At the r2SCAN+rVV10//rev-vdW-DF2 level, atomic Cl adlayer on Al/Ir-terminated IrAl(110) (supercell area of 1.02 nm²) (remark: not checked against measurements) shows a mean energy of formation per adsorbate from Cl<sub>2</sub>(g) at 1.0 per nm² of -2.07 eV, a mean energy of formation per adsorbate from Cl<sub>2</sub>(g) at 2.9 per nm² of -2.14 eV, a mean energy of formation per adsorbate from Cl<sub>2</sub>(g) at 4.9 per nm² of -2.15 eV, a mean energy of formation per adsorbate from Cl<sub>2</sub>(g) at 5.9 per nm² of -2.16 eV, a mean energy of formation per adsorbate from Cl<sub>2</sub>(g) at 6.8 per nm² of -2.12 eV and a mean energy of formation per adsorbate from Cl<sub>2</sub>(g) at 7.8 per nm² of -2.07 eV.

According to optB88-vdW//rev-vdW-DF2, an acac adlayer on Co/Si-terminated CoSi<sub>2</sub>(110) (1.62 nm² cell, acac: acetylacetonate) (remark: not checked against measurements; the surface itself rearranges) has a coverage-dependent average formation energy per adsorbate, θ = 4.9 nm⁻², relative to CH<sub>4</sub>, H<sub>2</sub>O and H<sub>2</sub> in the gas phase of 4.78 eV.

At the optB88-vdW//rev-vdW-DF2 level, atomic Br adlayer on Si-terminated tetragonal WSi<sub>2</sub>(112) (supercell area of 1.24 nm²) (remark: not checked against measurements; the surface itself rearranges) shows a mean energy of formation per adsorbate from Br<sub>2</sub>(g) at 5.6 per nm² of -1.85 eV, a mean energy of formation per adsorbate from Br<sub>2</sub>(g) at 6.4 per nm² of -1.76 eV, a mean energy of formation per adsorbate from Br<sub>2</sub>(g) at 8.0 per nm² of -1.61 eV and a mean energy of formation per adsorbate from Br<sub>2</sub>(g) at 9.6 per nm² of -1.43 eV.

At the r2SCAN+rVV10//rev-vdW-DF2 level, an adlayer of Cp on Si-terminated Mo3Si(110) (1.35 nm² cell) (remark: not checked against measurements) shows a mean reaction energy per adsorbate for forming the adlayer from CH<sub>4</sub>(g) and H<sub>2</sub>(g), at 5.2 nm⁻² of 6.64 eV and a mean reaction energy per adsorbate for forming the adlayer from CH<sub>4</sub>(g) and H<sub>2</sub>(g), at 5.9 nm⁻² of 6.83 eV.

At the optB88-vdW//rev-vdW-DF2 level, adsorbed N(CH<sub>3</sub>)<sub>2</sub> on the Ru/Si-terminated (110) surface of CsCl-type RuSi (supercell area of 0.97 nm²) (remark: not checked against measurements; the surface itself rearranges) shows a coverage-dependent average formation energy per adsorbate, θ = 6.2 nm⁻², relative to CH<sub>4</sub>, NH<sub>3</sub> and H<sub>2</sub> in the gas phase of 1.96 eV.

According to optB88-vdW//rev-vdW-DF2, an adlayer of atomic O on Si-terminated C54-TiSi2(111) (1.36 nm² cell) (remark: not checked against measurements; the surface itself rearranges; lies above a mixture of thinner and denser layers in rev-vdW-DF2; may be far too high, as forms that rebuild the surface were set aside) has a mean energy of formation per adsorbate from O<sub>2</sub>(g) at 15.4 per nm² of -3.94 eV.

According to RPBE//rev-vdW-DF2, an adlayer of SiCl on Ni/Si-terminated NiSi(111) (1.16 nm² cell) (remark: not checked against measurements; the surface itself rearranges) has a coverage-dependent average formation energy per adsorbate, θ = 5.2 nm⁻², relative to SiH<sub>4</sub>, HCl and H<sub>2</sub> in the gas phase of -0.91 eV.

According to RPBE//rev-vdW-DF2, NH<sub>2</sub> on Si-terminated t-MoSi<sub>2</sub>(112) (supercell area of 1.24 nm²) (remark: not checked against measurements; the surface itself rearranges; may be far too high, as forms that rebuild the surface were set aside) has a mean reaction energy per adsorbate for forming the adlayer from NH<sub>3</sub>(g) and H<sub>2</sub>(g), at 16.1 nm⁻² of 0.40 eV.

According to RPBE//rev-vdW-DF2, Si-terminated PtSi(011) bearing a CHC adlayer (axes b < a < c) (supercell area of 1.58 nm²) (remark: not checked against measurements; the surface itself rearranges; at best metastable in rev-vdW-DF2; a forced packing, past saturation) has a mean reaction energy per adsorbate for forming the adlayer from CH<sub>4</sub>(g) and H<sub>2</sub>(g), at 11.4 nm⁻² of 5.06 eV.

At the optB88-vdW//rev-vdW-DF2 level, an atomic Zr adlayer on the Si-terminated ZrSi<sub>2</sub>(021) surface (c < a < b) (supercell area of 0.92 nm²) (remark: not checked against measurements) shows an integral formation energy per adsorbate at 1.1 nm⁻², Zr(s) reference of -0.37 eV and an integral formation energy per adsorbate at 9.8 nm⁻², Zr(s) reference of -0.22 eV.

According to r2SCAN+rVV10//rev-vdW-DF2, SiF adsorbed on W(110) (supercell area of 1.14 nm²) (remark: the program warned about an electronic state) has a coverage-dependent average formation energy per adsorbate, θ = 13.2 nm⁻², relative to HF, SiH<sub>4</sub> and H<sub>2</sub> in the gas phase of -2.36 eV.

According to RPBE//rev-vdW-DF2, CN adsorbed on Hf/N-terminated HfN(100) (supercell area of 1.03 nm²) (remark: not checked against measurements; the surface itself rearranges) has a coverage-dependent average formation energy per adsorbate, θ = 7.8 nm⁻², relative to CH<sub>4</sub>, NH<sub>3</sub> and H<sub>2</sub> in the gas phase of 2.41 eV.

According to rev-vdW-DF2, C adatom layer on the (111) face of nickel (supercell area of 0.85 nm²) (remark: not checked against measurements; the surface itself rearranges; may be far too high, as forms that rebuild the surface were set aside; the thin slab's top layer has slid) has a mean reaction energy per adsorbate for forming the adlayer from CH<sub>4</sub>(g) and H<sub>2</sub>(g), at 13.0 nm⁻² of 1.81 eV.

According to r2SCAN+rVV10//rev-vdW-DF2, an adlayer of NH2 on Si-terminated Mo5Si3(110) (1.01 nm² cell) (remark: not checked against measurements; the surface itself rearranges) has a mean reaction energy per adsorbate for forming the adlayer from NH<sub>3</sub>(g) and H<sub>2</sub>(g), at 9.9 nm⁻² of -0.49 eV, a mean reaction energy per adsorbate for forming the adlayer from NH<sub>3</sub>(g) and H<sub>2</sub>(g), at 11.9 nm⁻² of -0.38 eV, a mean reaction energy per adsorbate for forming the adlayer from NH<sub>3</sub>(g) and H<sub>2</sub>(g), at 13.9 nm⁻² of -0.21 eV and a mean reaction energy per adsorbate for forming the adlayer from NH<sub>3</sub>(g) and H<sub>2</sub>(g), at 15.9 nm⁻² of 0.06 eV.

At the optB88-vdW//rev-vdW-DF2 level, SiF adsorbed on Mo(321) (supercell area of 1.11 nm²) shows a coverage-dependent average formation energy per adsorbate, θ = 0.9 nm⁻², relative to HF, SiH<sub>4</sub> and H<sub>2</sub> in the gas phase of -2.91 eV, a coverage-dependent average formation energy per adsorbate, θ = 3.6 nm⁻², relative to HF, SiH<sub>4</sub> and H<sub>2</sub> in the gas phase of -2.78 eV, a coverage-dependent average formation energy per adsorbate, θ = 5.4 nm⁻², relative to HF, SiH<sub>4</sub> and H<sub>2</sub> in the gas phase of -2.70 eV, a coverage-dependent average formation energy per adsorbate, θ = 7.2 nm⁻², relative to HF, SiH<sub>4</sub> and H<sub>2</sub> in the gas phase of -2.57 eV, a coverage-dependent average formation energy per adsorbate, θ = 9.0 nm⁻², relative to HF, SiH<sub>4</sub> and H<sub>2</sub> in the gas phase of -2.48 eV and a coverage-dependent average formation energy per adsorbate, θ = 10.8 nm⁻², relative to HF, SiH<sub>4</sub> and H<sub>2</sub> in the gas phase of -2.39 eV.

At the optB88-vdW//rev-vdW-DF2 level, SiH<sub>3</sub> adsorbed on Cu(111) (supercell area of 0.9 nm²) shows a mean reaction energy per adsorbate for forming the adlayer from SiH<sub>4</sub>(g) and H<sub>2</sub>(g), at 1.1 nm⁻² of -0.46 eV, a mean reaction energy per adsorbate for forming the adlayer from SiH<sub>4</sub>(g) and H<sub>2</sub>(g), at 2.2 nm⁻² of -0.48 eV, a mean reaction energy per adsorbate for forming the adlayer from SiH<sub>4</sub>(g) and H<sub>2</sub>(g), at 3.3 nm⁻² of -0.52 eV, a mean reaction energy per adsorbate for forming the adlayer from SiH<sub>4</sub>(g) and H<sub>2</sub>(g), at 4.4 nm⁻² of -0.54 eV, a mean reaction energy per adsorbate for forming the adlayer from SiH<sub>4</sub>(g) and H<sub>2</sub>(g), at 5.5 nm⁻² of -0.48 eV and a mean reaction energy per adsorbate for forming the adlayer from SiH<sub>4</sub>(g) and H<sub>2</sub>(g), at 6.7 nm⁻² of -0.33 eV.

According to optB88-vdW//rev-vdW-DF2, C<sub>2</sub>H<sub>5</sub>-covered Al-terminated Al<sub>3</sub>Ta(110) (supercell area of 1.4 nm²) (remark: not checked against measurements; the surface itself rearranges; at best metastable in rev-vdW-DF2; may be far too high, as forms that rebuild the surface were set aside) has a mean reaction energy per adsorbate for forming the adlayer from CH<sub>4</sub>(g) and H<sub>2</sub>(g), at 9.3 nm⁻² of 1.81 eV.

According to r2SCAN+rVV10//rev-vdW-DF2, CH<sub>3</sub>O adsorbed on Ru(0001) (supercell area of 1.02 nm²) has a coverage-dependent average formation energy per adsorbate, θ = 8.8 nm⁻², relative to CH<sub>4</sub>, H<sub>2</sub>O and H<sub>2</sub> in the gas phase of 0.68 eV, a coverage-dependent average formation energy per adsorbate, θ = 9.8 nm⁻², relative to CH<sub>4</sub>, H<sub>2</sub>O and H<sub>2</sub> in the gas phase of 0.79 eV, a coverage-dependent average formation energy per adsorbate, θ = 10.8 nm⁻², relative to CH<sub>4</sub>, H<sub>2</sub>O and H<sub>2</sub> in the gas phase of 0.97 eV and a coverage-dependent average formation energy per adsorbate, θ = 11.8 nm⁻², relative to CH<sub>4</sub>, H<sub>2</sub>O and H<sub>2</sub> in the gas phase of 1.12 eV.

According to rev-vdW-DF2, SiCl-covered Si-terminated TaSi<sub>2</sub>(10-12) (supercell area of 1.53 nm²) (remark: not checked against measurements) has a coverage-dependent average formation energy per adsorbate, θ = 0.7 nm⁻², relative to SiH<sub>4</sub>, HCl and H<sub>2</sub> in the gas phase of -1.59 eV, a coverage-dependent average formation energy per adsorbate, θ = 2.6 nm⁻², relative to SiH<sub>4</sub>, HCl and H<sub>2</sub> in the gas phase of -1.63 eV, a coverage-dependent average formation energy per adsorbate, θ = 3.9 nm⁻², relative to SiH<sub>4</sub>, HCl and H<sub>2</sub> in the gas phase of -1.63 eV, a coverage-dependent average formation energy per adsorbate, θ = 7.9 nm⁻², relative to SiH<sub>4</sub>, HCl and H<sub>2</sub> in the gas phase of -1.35 eV, a coverage-dependent average formation energy per adsorbate, θ = 8.5 nm⁻², relative to SiH<sub>4</sub>, HCl and H<sub>2</sub> in the gas phase of -1.27 eV and a coverage-dependent average formation energy per adsorbate, θ = 11.8 nm⁻², relative to SiH<sub>4</sub>, HCl and H<sub>2</sub> in the gas phase of -0.87 eV.

According to RPBE//rev-vdW-DF2, Si-terminated IrSi(011) bearing a NH adlayer (axes b < a < c) (supercell area of 1.57 nm²) (remark: not checked against measurements; the surface itself rearranges; lies above a mixture of thinner and denser layers in rev-vdW-DF2) has a mean reaction energy per adsorbate for forming the adlayer from NH<sub>3</sub>(g) and H<sub>2</sub>(g), at 12.7 nm⁻² of 0.90 eV, a mean reaction energy per adsorbate for forming the adlayer from NH<sub>3</sub>(g) and H<sub>2</sub>(g), at 14.0 nm⁻² of 1.04 eV and a mean reaction energy per adsorbate for forming the adlayer from NH<sub>3</sub>(g) and H<sub>2</sub>(g), at 14.6 nm⁻² of 1.12 eV.

According to rev-vdW-DF2, SiH<sub>3</sub>-covered Si-terminated NbSi<sub>2</sub>(10-12) (supercell area of 1.53 nm²) (remark: not checked against measurements) has a mean reaction energy per adsorbate for forming the adlayer from SiH<sub>4</sub>(g) and H<sub>2</sub>(g), at 0.7 nm⁻² of -0.98 eV, a mean reaction energy per adsorbate for forming the adlayer from SiH<sub>4</sub>(g) and H<sub>2</sub>(g), at 2.6 nm⁻² of -0.96 eV, a mean reaction energy per adsorbate for forming the adlayer from SiH<sub>4</sub>(g) and H<sub>2</sub>(g), at 3.9 nm⁻² of -0.89 eV, a mean reaction energy per adsorbate for forming the adlayer from SiH<sub>4</sub>(g) and H<sub>2</sub>(g), at 5.2 nm⁻² of -0.83 eV, a mean reaction energy per adsorbate for forming the adlayer from SiH<sub>4</sub>(g) and H<sub>2</sub>(g), at 6.5 nm⁻² of -0.68 eV and a mean reaction energy per adsorbate for forming the adlayer from SiH<sub>4</sub>(g) and H<sub>2</sub>(g), at 7.8 nm⁻² of -0.55 eV.

At the RPBE//rev-vdW-DF2 level, N/Al<sub>3</sub>Ti(110) adlayer system with atomic N on the Al termination (supercell area of 1.4 nm²) (remark: not checked against measurements; the surface itself rearranges; may be far too high, as forms that rebuild the surface were set aside) shows a mean energy of formation per adsorbate from N<sub>2</sub>(g) at 12.9 per nm² of -1.00 eV and a mean energy of formation per adsorbate from N<sub>2</sub>(g) at 15.0 per nm² of -0.96 eV.

According to r2SCAN+rVV10//rev-vdW-DF2, adsorbed C<sub>2</sub>H<sub>5</sub> on the Al-terminated (001) surface of θ-CuAl<sub>2</sub> (supercell area of 1.46 nm²) (remark: not checked against measurements; the surface itself rearranges) has a mean reaction energy per adsorbate for forming the adlayer from CH<sub>4</sub>(g) and H<sub>2</sub>(g), at 4.1 nm⁻² of 0.96 eV, a mean reaction energy per adsorbate for forming the adlayer from CH<sub>4</sub>(g) and H<sub>2</sub>(g), at 4.8 nm⁻² of 0.95 eV, a mean reaction energy per adsorbate for forming the adlayer from CH<sub>4</sub>(g) and H<sub>2</sub>(g), at 5.5 nm⁻² of 0.99 eV, a mean reaction energy per adsorbate for forming the adlayer from CH<sub>4</sub>(g) and H<sub>2</sub>(g), at 6.2 nm⁻² of 1.11 eV, a mean reaction energy per adsorbate for forming the adlayer from CH<sub>4</sub>(g) and H<sub>2</sub>(g), at 8.2 nm⁻² of 1.38 eV and a mean reaction energy per adsorbate for forming the adlayer from CH<sub>4</sub>(g) and H<sub>2</sub>(g), at 8.9 nm⁻² of 1.54 eV.

At the RPBE//rev-vdW-DF2 level, an adlayer of atomic Cl on N-terminated ε-TaN(10-11) (1.12 nm² cell) (remark: not checked against measurements) shows a mean energy of formation per adsorbate from Cl<sub>2</sub>(g) at 0.9 per nm² of -2.96 eV, a mean energy of formation per adsorbate from Cl<sub>2</sub>(g) at 3.6 per nm² of -2.95 eV, a mean energy of formation per adsorbate from Cl<sub>2</sub>(g) at 5.4 per nm² of -2.58 eV, a mean energy of formation per adsorbate from Cl<sub>2</sub>(g) at 7.1 per nm² of -2.32 eV, a mean energy of formation per adsorbate from Cl<sub>2</sub>(g) at 8.0 per nm² of -2.10 eV and a mean energy of formation per adsorbate from Cl<sub>2</sub>(g) at 8.9 per nm² of -1.93 eV.